Computed values

| formula | space group | system | theory | result |
|---|---|---|---|---|
| MnFePd3Ni3 | Pmm2 | ε_[001] = +1.6%, uniaxial | DFT (PBEsol) | largest Pd–ligand distance in the first coordination shell 2.671 Å; avg. transverse strain ε_T -0.589 % |
| Pt3PdGeSi3 | Pm | +1% biaxial strain in the (010) plane | r2SCAN meta-GGA | largest Pd–ligand distance in the first coordination shell 3.014 Å; ε_⊥ (normal to the (010) plane) -1.096 % |
| PtPd2NiGe4 | Pm | ε_biax = -1.5% in the (001) plane | DFT (PBE) | largest Pd–ligand distance in the first coordination shell 3.016 Å; ε_⊥ (normal to the (001) plane) 1.767 % |
| PtPdGe2 | Pmn21 | - | DFT (PBE) | largest Pd–ligand distance in the first coordination shell 3.021 Å |
| Pd3Nb2Se8 | Pbam | under 1.5 GPa pressure | DFT (PBEsol) | largest Pd–ligand distance in the first coordination shell 2.521 Å; ΔV/V_0 -5.060 % |
| PdNiGe2 | P21/m | ε_[010] = -1.5%, uniaxial | DFT (PBEsol) | largest Pd–ligand distance in the first coordination shell 2.903 Å; avg. transverse strain ε_T 0.623 % |
| CoPdSbAs | Pmm2 | -1.2% biaxial strain in the (001) plane | r2SCAN meta-GGA | largest Pd–ligand distance in the first coordination shell 2.770 Å; ε_⊥ (normal to the (001) plane) 1.428 % |
| BaPd2SbBi | Pmm2 | ε_biax = -2.4% in the (001) plane | DFT (PBE) | largest Pd–ligand distance in the first coordination shell 2.817 Å; ε_⊥ (normal to the (001) plane) 2.816 % |